Calculated properties

At the PBE0 level, normal spinel Mg2TiO4 (Fd-3m) shows a calculated least direct gap of 7.19 eV and a density of 3.64 g/cm³. When it is measured, the density is 3520 kg/m³, or 3.52 g/cm³ (cubic). At the r2SCAN+U level, Mn<sub>3</sub>F<sub>8</sub> (P2) shows a calculated band gap of 1.29 eV. According to r2SCAN+rVV10, Cs6Fe4O9 (P1) has a density of 5.00 g/cm³, an energy above competing phases of -1 meV/atom and a cohesive energy of 4.38 eV/atom. According to r²SCAN, YOs<sub>3</sub>B<sub>2</sub> (Imma) has a density of 14.15 g/cm³, an energy above competing phases of 81 meV/atom, a cohesive energy of 7.18 eV/atom and a states at Fermi level of 0.49 per eV per atom. At the r²SCAN level, Tl2Ag5O6 (P-31m) shows a density of 8.90 g/cm³, an energy above competing phases of 20 meV/atom, a cohesive energy of 3.11 eV/atom and a states at Fermi level of 0.57 per eV per atom. At the r2SCAN+rVV10 level, PdPtI<sub>4</sub> (C2/c) shows a magnetic moment of 0.00 μB/atom. According to HSEsol, CuCdBS<sub>3</sub> (P1) has a calculated band gap of 2.64 eV. According to r²SCAN, CuMnGaSe<sub>3</sub> (Cm) has a volume of 22.9 Å³/atom. According to r2SCANh, Li5Cu3Se4 (P-43m) has a magnetic moment of 0.00 μB/atom. According to r2SCAN+U, SrCo2PtO6 (C2/m) (no spin) has a formation energy of -1.54 eV/atom. At the r²SCAN level, MgRu<sub>4</sub>Sn<sub>3</sub> (R3) shows a density of 9.78 g/cm³, an energy above competing phases of 145 meV/atom, a cohesive energy of 4.60 eV/atom and a states at Fermi level of 0.73 per eV per atom. At the r2SCAN+rVV10 level, AgZnI<sub>3</sub> (Cm) shows a density of 5.31 g/cm³, an energy above competing phases of 19 meV/atom and a cohesive energy of 2.33 eV/atom. According to r²SCAN, TiPtSi (P-62m) has a formation energy of -1.02 eV/atom. At the HSE06 level, Be2BPN4 (Pmn21) shows a calculated band gap of 6.11 eV. According to r²SCAN, NdMnReO6 (P21) has a volume of 13.0 Å³/atom. At the r2SCAN+rVV10 level, Ta2BBr2 (P-3m1) shows a formation energy of -0.89 eV/atom. At the r²SCAN level, Fe<sub>3</sub>CoAl<sub>2</sub> (P-3m1) shows a formation energy of -0.22 eV/atom. At the PBE level, K3V5Se10 (P1) shows a formation energy of -0.88 eV/atom. At the r²SCAN level, MnFeSe<sub>2</sub> (I-42d) shows a largest atomic moment of 4.21 μB, a magnetisation of 0.12 T and a lead of parallel spins over the best other order of -184 meV per magnetic atom. According to r2SCAN+rVV10, CaCuBi (P6<sub>3</sub>mc) has a volume of 24.0 Å³/atom. At the r2SCAN+U level, Rb<sub>4</sub>Ni<sub>3</sub>F<sub>12</sub> (P2/m) (remark: the magnetic order is undecided) shows a largest atomic moment of 1.73 μB, a magnetisation of 0.15 T and a lead of parallel spins over the best other order of 0.0 meV per magnetic atom. At the r²SCAN level, MnTcF<sub>6</sub> (P2/c) shows a formation energy of -2.61 eV/atom. According to r²SCAN, Ti<sub>3</sub>Se<sub>2</sub>S<sub>2</sub>Br<sub>4</sub> (P2/m) has a volume of 25.9 Å³/atom. According to r²SCAN, RbPaS<sub>3</sub> (Pm-3m) has an electronic permittivity by r2SCAN of 7.22.